DFT results

formula; space group; case; method; result
Ca2GaNSn; #11; 119Sn Mössbauer spectroscopy; DFT-r2SCAN; "isomer shift against CaSnO3 or SnO2 (Sn) 1.91 mm/s; quadrupole splitting (Sn) -0.38 mm/s; field gradient Vzz (Sn) 4.06 ×10²¹ V/m²; field gradient's asymmetry (Sn) 0.85"
NiSe2Te2; #12; -; r²SCAN+rVV10; "plasma frequency 3.15 eV; rms Fermi velocity 4.69 ×10⁵ m/s; resistivity times mean free path 25.9 ×10⁻¹⁶ Ω m²; lowest plasma frequency 2.57 eV; highest plasma frequency 3.63 eV; resistivity times mean free path along best axis 19.1 ×10⁻¹⁶ Ω m²"
AsLaSe3; #62; -; r²SCAN shifted to the HSE06 gap; "calculated onset above band gap 0.48 eV; onset of direct absorption at 10 per μm 1.61 eV; direct absorption at 589 nm 29 per μm; efficiency of an ideal solar cell 0.5 μm thick by direct absorption 16.4 %"
andalusite-type Al2GeO5; -; -; r²SCAN shifted to the HSE06 gap; "refractive index at 589 nm (along a) 1.67; refractive index at 589 nm (along b) 1.67; refractive index at 589 nm (along c) 1.66"
Ba3Zn; #62; -; DFT-r2SCAN; site moments (Zn) 0.13 μB
C7H3N2NaO6; P3121; -; r²SCAN+rVV10; "field gradient Vzz (Na) -0.71 ×10²¹ V/m²; field gradient's asymmetry (Na) 0.51; quadrupole coupling size (Na) 1.79 MHz; highest NQR line (Na) 0.933 MHz; field gradient Vzz (N) -2.49 ×10²¹ V/m²; field gradient's asymmetry (N) 0.07"
K3Rb3S4Te2; #189; -; r²SCAN+rVV10; "nearest neighbours (S–S) 2.14 Å; nearest neighbours (Te–Te) 2.78 Å; nearest neighbours (K–S) 3.14 Å; nearest neighbours (Rb–S) 3.46 Å"
Mn3N; P6322; -; DFT-r2SCAN; nearest neighbours (Mn–N) 1.99 Å
AuMg3Sr; #11; -; DFT-r2SCAN; bulk modulus 37 GPa
AuBiCa; #186; -; r²SCAN+rVV10; "shear modulus 27.2 GPa; Young's modulus 70.9 GPa; Poisson ratio 0.30; density 9.62 g/cm³; hydrostatic bulk modulus 57.9 GPa; universal anisotropy index 0.51"
Sc2SeSi; #166; -; DFT-r2SCAN; "field gradient Vzz (Sc) 0.16 ×10²¹ V/m²; field gradient's asymmetry (Sc) 0.00; quadrupole coupling size (Sc) 0.855 MHz; highest NQR line (Sc) 0.183 MHz; field gradient Vzz (Si) -0.87 ×10²¹ V/m²; field gradient's asymmetry (Si) 0.00"
Y6P2TeS3; C2/m; -; DFT-HSE06; calculated band gap 0.00 eV
AmCl4; #2; -; r²SCAN+rVV10; "hole mass within layers 4.1 m_e; hole density of states mass 2.3 m_e; effective density of valence states at 300 K 9e+19 per cm³; distance to the next valence band of its spin 0.17 eV; distance to the valence top of the other spin 1.51 eV"
Ni4Sc3Si2Sn2; #71; -; DFT-r2SCAN; "elastic constant (C44) 69.5 GPa; elastic constant (C55) 67.7 GPa; elastic constant (C66) 95.7 GPa"
Pd4PtBi; C2/m; -; DFT-r2SCAN; calculated band gap 0.00 eV
Mo3TaW8; #12; -; DFT-r2SCAN; "interband ε2 (0.5 eV) 30; interband ε2 (0.75 eV) 28; interband ε2 (1 eV) 25; interband ε2 (1.25 eV) 26; interband ε2 (1.5 eV) 28; interband ε2 (2 eV) 27"